Calculated properties

| Compound | System | Method | Remark | Result |
|---|---|---|---|---|
| a-InGaZnO (In:Ga:Zn = 4:2:3) | O atom (bonded to 3 In; 3.09 Å from the defect) at interstitial H (charge -1; as H on metal; nearest metals In at 1.8 Å, Ga at 2.3 Å, Ga at 2.7 Å, Zn at 2.8 Å and Zn at 3.0 Å) | r²SCAN | such values missed their lab check; a learned potential made the glass; usually not the lowest form at this charge | oxygen-17 quadrupolar coupling C_Q 5.13 MHz; η_Q 0.37 |
| amorphous In-Ga-Zn oxide (In:Ga:Zn = 4:1:1) | O atom (bonded to 1 In, 1 Ga and 1 Zn; 3.22 Å from the defect) at an O vacancy (charge +2; the missing O was bonded to 3 In and 1 Ga; nearest metals In at 2.2 Å, In at 2.4 Å, Ga at 2.6 Å, In at 2.8 Å and In at 3.8 Å) | HSE06 on r²SCAN geometries | such values missed their lab check; a learned potential made the glass | oxygen-17 quadrupolar coupling C_Q 6.97 MHz |
| low-density amorphous InGaZnO4 (5.53 g/cm³) | O atom (bonded to 1 In, 1 Ga and 1 Zn; 2.73 Å from the defect) at an O vacancy holding one H (charge +1; as H on metal; the missing O was bonded to 3 In and 1 Ga; nearest metals Ga at 1.9 Å, In at 2.2 Å, In at 2.4 Å, In at 2.6 Å and Zn at 3.3 Å) | r²SCAN | such values missed their lab check; a learned potential made the glass; includes a lasting rearrangement of the glass | oxygen-17 quadrupolar coupling C_Q 5.16 MHz; η_Q 0.49 |
| a-InGaO (In:Ga = 3:1) | O atom (bonded to 2 In and 1 Ga; 3.35 Å from the defect) at interstitial H (charge -1; as a hydroxyl; nearest metals Ga at 2.4 Å, Ga at 2.5 Å, In at 2.7 Å, Ga at 2.8 Å and In at 3.0 Å) | r²SCAN | such values missed their lab check; a learned potential made the glass; it may ionize in a larger cell; metals trap two of the electrons, and in HSE06 such forms are almost never as stable as charge +1; includes a lasting rearrangement of the glass; the sign means little, as η is near 1 | oxygen-17 quadrupolar coupling C_Q 4.45 MHz; η_Q 0.95 |
| a-InGaZnO (In:Ga:Zn = 1:1:2) | O atom (bonded to 1 Ga and 2 Zn; 3.30 Å from the defect) at an O vacancy holding one H (charge +1; as H on metal; the missing O was bonded to 1 In, 1 Ga and 2 Zn; nearest metals Zn at 1.9 Å, Zn at 1.9 Å, In at 2.3 Å, Ga at 2.9 Å and Ga at 3.6 Å) | LAK on r²SCAN geometries | such values missed their lab check; a learned potential made the glass | oxygen-17 quadrupolar coupling C_Q -3.34 MHz |
| a-InGaZnO (In:Ga:Zn = 2:1:3) | O atom (bonded to 1 In and 3 Zn; 2.92 Å from the defect) at an O vacancy holding one H (charge +1; as H on metal; the missing O was bonded to 1 In, 1 Ga and 2 Zn; nearest metals Ga at 1.8 Å, Zn at 2.0 Å, Zn at 2.4 Å, In at 2.6 Å and Zn at 3.5 Å) | LAK on r²SCAN geometries | such values missed their lab check; a learned potential made the glass | oxygen-17 quadrupolar coupling C_Q -1.79 MHz |
| amorphous In-Ga-Zn oxide (In:Ga:Zn = 3:1:2) | O atom (bonded to 4 In; 3.37 Å from the defect) at an O vacancy holding one H (charge +1; as H on metal; the missing O was bonded to 3 In; nearest metals In at 2.0 Å, In at 2.0 Å, In at 2.2 Å, Ga at 3.5 Å and Zn at 3.7 Å) | r²SCAN | such values missed their lab check; a learned potential made the glass | oxygen-17 quadrupolar coupling C_Q 3.53 MHz; η_Q 0.57 |
| amorphous In-Ga-Zn oxide (In:Ga:Zn = 1:3:2) | O atom (bonded to 1 In and 2 Ga; 3.66 Å from the defect) at interstitial H (charge +1; as a hydroxyl; nearest metals Zn at 2.4 Å, Zn at 2.5 Å, Ga at 2.6 Å, Zn at 2.7 Å and In at 2.7 Å) | LAK on r²SCAN geometries | such values missed their lab check; a learned potential made the glass | oxygen-17 quadrupolar coupling C_Q 4.28 MHz |
| a-InGaZnO (In:Ga:Zn = 2:3:1) | O atom (bonded to 2 In and 1 Ga; 3.89 Å from the defect) at an O vacancy (charge +2; the missing O was bonded to 2 In, 1 Ga and 1 Zn; nearest metals Ga at 1.7 Å, Zn at 2.1 Å, In at 2.4 Å, In at 2.5 Å and In at 3.5 Å) | r²SCAN | such values missed their lab check; a learned potential made the glass; includes a lasting rearrangement of the glass | oxygen-17 quadrupolar coupling C_Q 4.81 MHz; η_Q 0.15 |
| a-GaZnO (Ga:Zn = 2:1) | O atom (bonded to 3 Zn; to 1 Ga and 3 Zn without the defect; 2.31 Å from the defect) at an O vacancy holding one H (charge +1; as H on metal; the missing O was bonded to 2 Ga and 2 Zn; nearest metals Ga at 1.8 Å, Zn at 2.1 Å, Ga at 2.4 Å, Zn at 2.6 Å and Ga at 3.4 Å) | HSE06 on r²SCAN geometries | such values missed their lab check; a learned potential made the glass | oxygen-17 quadrupolar coupling C_Q 5.24 MHz |
| a-InGaZnO (In:Ga:Zn = 2:1:1) | O atom (bonded to 2 In and 1 Ga at 1.83 to 2.15 Å), sample 6, generated by quenching, no defect introduced | r²SCAN with semicore states | such values missed their lab check; a learned potential made the glass | oxygen-17 quadrupolar coupling C_Q 3.99 MHz |
| a-InZnO (In:Zn = 5:1) | O atom (bonded to 3 In and 1 Zn; 3.10 Å from the defect) at interstitial H (charge -1; as H on metal; nearest metals In at 1.9 Å, In at 2.0 Å, In at 2.2 Å, In at 3.2 Å and Zn at 3.3 Å) | LAK on r²SCAN geometries | such values missed their lab check; a learned potential made the glass; usually not the lowest form at this charge | oxygen-17 quadrupolar coupling C_Q -1.63 MHz |